Simulation summary

| crystal | space group | functional | result |
|---|---|---|---|
| Pb2ZrTiO6 | Cm | r2SCAN | energy separation ΔE to the next valence band 0.78 eV |
| Bi2MnTe4 | R-3m | r²SCAN+rVV10 | net spin moment 0.0 μ_B/atom |
| Sr2YAg5S6 | C2/m | r2SCAN | avg. Bader charge (Ag) 0.34 e; avg. Bader charge (Sr) 1.55 e; avg. Bader charge (Y) 2.03 e; avg. Bader charge (S) -1.14 e |
| Y5TiN6 | C2/m | r2SCAN | L* 58; a* coordinate in CIELAB color space -8; color parameter b* -4; C* (CIELAB color) 9 |
| KVAsI6 | P312 | r²SCAN+U+rVV10 | net spin moment 0.0 μ_B/atom |
| VMnRuPt | Pmmm | r2SCAN | DOS at EF 1.04 per eV per atom |
| MgZr3 | Pmmn | r2SCAN | DOS at EF 0.83 per eV per atom |
| Cs2RbLaF6 | P2_1/c | HSE06 | computed band gap 8.2 eV |
| C11H8F7N2O3PS | Pc | r²SCAN+rVV10 | nearest-neighbour bond length d(C–H) 1.08 Å; nearest-neighbour bond length d(C–F) 1.33 Å; nearest-neighbour bond length d(C–N) 1.34 Å; nearest-neighbour bond length d(O–S) 1.45 Å; nearest-neighbour bond length d(P–F) 1.59 Å |
| Ba2BN2H | Pnma | r2SCAN | energy separation ΔE to the next valence band 0.00 eV |
| BiMnS2Br | C2/m | r2SCAN | DOS effective mass md* of the conduction band 0.81 m_e; effective DOS Nc (T = 300 K) 1.8e+19 per cm³; separation between the lowest conduction band and the next one of the same spin 0.35 eV; hole effective mass 0.98 m_e; mdh* 2.1 m_e; effective density of states in the valence band at 300 K 7.5e+19 per cm³ |
| TlPbLaBr6 | P-31c | r²SCAN+rVV10 | DOS effective mass md* of the conduction band 25 m_e; effective DOS Nc (T = 300 K) 3.2e+21 per cm³; spacing of the two lowest CBs 0.00 eV; hole effective mass 1.0 m_e; mdh* 0.98 m_e; effective density of states in the valence band at 300 K 2.5e+19 per cm³ |
| Sr2Ni2As2N | C2/m | r2SCAN | Im ε_inter at ħω = 0.5 eV 56; Im ε_inter at ħω = 0.75 eV 26; Im ε_inter at ħω = 1 eV 25; Im ε_inter at ħω = 1.25 eV 16; Im ε_inter at ħω = 1.5 eV 11; Im ε_inter at ħω = 2 eV 5.5 |
| CaCu2Al3 | P6/mmm | r2SCAN | Im ε_inter at ħω = 3 eV 13; Im ε_inter at ħω = 5 eV 6.4 |
| CoAlTeO6 | C2/c | r²SCAN+U | electron occupation of the 3d subshell per cobalt atom 6.7; occupied Co 3d band center relative to the valence band maximum -4.91 eV; electron occupation of the 3p subshell per aluminum atom 0.6; occupied Al 3p band center relative to the valence band maximum -4.07 eV; electron occupation of the 5s subshell per tellurium atom 0.7; occupied Te 5s band center relative to the valence band maximum -9.69 eV |
| La2Ni2Ge | C2/c | r2SCAN | Im ε_inter at ħω = 3 eV 16; Im ε_inter at ħω = 5 eV 8.2 |